Within r2SCAN, Pd_Mg in periclase (MgO) (net charge +2 e) is found to have a d_Pd–O (6 nearest O) of 2.03 Å and a Pd–O stretching force constant for the 6 nearest O neighbors of 10.4 eV/Å².